{"formula": "SrMg2InGe", "sg": "I4mm", "case": "pressure: 4.5 GPa", "xc": "LAK", "DOS within ~0.2 eV of EF [states/eV per atom]": 0.216}